Task: estimate the rVV10 result for Ti<sub>2</sub>WMoS<sub>2</sub>Se<sub>6</sub> (space group Pmm2) (+1% isotropic strain within the (010) plane) (remark: without LO-TO splitting).
Answer: highest-frequency Γ mode without LO–TO splitting 360 cm^-1

Q: What does DFT (r2SCAN) give for CaTiF<sub>6</sub> (space group C2/m) (remark: without LO-TO splitting)?
A: The highest-frequency Γ mode without LO–TO splitting is 654 cm^-1.

Task: estimate the hybrid DFT (HSE06) result for BaLa<sub>2</sub>InN (space group P4/mmm) (remark: without LO-TO splitting).
Answer: highest-frequency Γ mode without LO–TO splitting 277 cm^-1

Q: What does DFT (r2SCAN) give for NiCu<sub>3</sub>Ag<sub>2</sub> (space group P-3m1) (uniaxial strain ε = -1% along [0001]) (remark: without LO-TO splitting)?
A: The highest-frequency Γ mode without LO–TO splitting is 274 cm^-1.

Task: estimate the MACE-MPA-0 (machine-learned potential) result for Sc<sub>3</sub>Ru<sub>3</sub>Ge<sub>2</sub>Si (space group P-62m) (remark: without LO-TO splitting).
Answer: highest-frequency Γ mode without LO–TO splitting 372 cm^-1

Q: What does DFT (r2SCAN) give for TiZnIn<sub>2</sub> (space group P4/mmm) (remark: doubtful: differences from other cells or methods may come from unequal k-meshes, smearings or other settings; without LO-TO splitting)?
A: The highest-frequency Γ mode without LO–TO splitting is 239 cm^-1.

Task: estimate the DFT-PBEsol result for hexagonal Fe<sub>3</sub>Sn (-2.4% isotropic strain within the (0001) plane) (remark: without LO-TO splitting).
Answer: highest-frequency Γ mode without LO–TO splitting 305 cm^-1

Task: estimate the DFT-PBEsol result for In<sub>3</sub>PSb<sub>2</sub> (space group Pmm2) (remark: without LO-TO splitting).
Answer: highest-frequency Γ mode without LO–TO splitting 301 cm^-1